crystal; symmetry; system; theory; remark; result
α-Al2O3; R-3c, #167; Mg-on-Al substitution paired with a Mg-on-Al substitution (Mg_Al–Mg_Al), charge -1, spin 1/2, about C1 symmetry, nucleus: Mg with 6 O at 1.95 to 2.06 Å, part of the defect, 2.02 Å from the atom with the most spin; PBEsol on HSE06 geometries; the isotropic part lacks core polarization; "²⁵Mg isotropic hyperfine coupling constant 1.42 MHz; anisotropic ²⁵Mg hyperfine coupling constant b (A∥ = a + 2b) -0.21 MHz"
RuCl4 on Ru(0001) with 7.9 preadsorbed CO per nm²; -; surface cell area 1.02 nm²; r2SCAN+rVV10//rev-vdW-DF2; "the same calculation in rev-vdW-DF2 missed its lab check on clean surfaces; may be bound too weakly, as this method favours another spin"; adsorbate binding energy (negative = attractive) -4.63 eV
amorphous In-Zn-O with In:Zn = 1:3; -; "Zn atom (bonded to 3 O and 1 H; to 4 O without the defect; 1.68 Å from the defect) at an O vacancy with one H 3.7 Å away (charge -1; as H on metal; the missing O was bonded to 4 Zn; the metals nearest to the vacant site are Zn at 1.3 Å, Zn at 1.7 Å, Zn at 1.7 Å, Zn at 2.8 Å and In at 3.3 Å)"; DFT (r2SCAN); "not checked against measurements; a learned potential made the glass; it may ionize in a larger cell; metals trap two of the electrons, and in HSE06 such forms are almost never as stable as charge +1; includes a lasting rearrangement of the glass; without the cell's charged background, about 0.2 eV higher per unit of positive charge; with the core hole its sign may differ"; "Zn 1s binding energy shift without final-state effects, relative to the Zn average in the defect-free film 0.21 eV; change in the atom's initial-state Zn 1s binding energy on introducing the defect 0.35 eV"
amorphous In-Zn oxide (In:Zn = 1:2); -; "O atom (bonded to 4 Zn; 3.03 Å from the defect) at interstitial H (charge -1; as a hydroxyl; nearest metals Zn at 2.2 Å, Zn at 2.5 Å, Zn at 2.6 Å, In at 2.8 Å and In at 2.9 Å)"; HSE06 on r2SCAN geometries; "such values missed their lab check; a learned potential made the glass; it may ionize in a larger cell; metals trap two of the electrons, and in HSE06 such forms are almost never as stable as charge +1"; C_Q (e²qQ/h) of ¹⁷O 1.85 MHz